compound & symmetry & theory & shear modulus G [GPa] & Young's modulus [GPa] \\
\hline
W3TcAs8 & C2/m & r2SCAN meta-GGA & 88 & 222 \\